Simulation summary

Q: What does HISS give for a dangling bond on a Si atom bonded to three N, with Br added, near the interface of SiO2 on Si3N4 (6.8 Å into the a-Si3N4 from interface 1) (remark: one site in one model; a lower structure may be missing; the passivant doesn't stay bonded at the defect; the defect moves or rebonds away from this site; a nearby site is lower; a lower state of another sort isn't counted; its rebonding leaves an atom further out short of a bond; the same calculation in HSE06 missed its lab check)?
A: The thermodynamic transition level ε(+2/0) relative to the valence band maximum of amorphous Si3N4 is 1.26 eV.